ωB97M-V/SMD//B3LYP-D4 with no outer waters and a literature proton hydration energy run on [Fe(C3H4N2)(H2O)5]²⁺(aq) ⇌ [Fe(C3H4N2)(OH)(H2O)4]⁺(aq) + H⁺(aq), ligand, in any protonation state: pyrazole (remark: this method missed its lab check; the method's mean absolute error on like measurements is 4.1 log units) finished: dissociation constant (pKa, 25 °C) = 6.2, standard Gibbs free energy of reaction at 25 °C = 35.5 kJ mol⁻¹
PBE0-D3(BJ)/SMD//B3LYP-D4 with no outer waters and a literature proton hydration energy run on aqueous acid–base equilibrium [GeF3(OH)(H2O)2] ⇌ [GeF3(OH)2]⁻ + H⁺ + H2O (remark: the same calculation in ωB97M-V/SMD missed its lab check; the method's mean absolute error on like measurements is 4.1 log units) finished: dissociation constant (pKa, 25 °C) = -3.7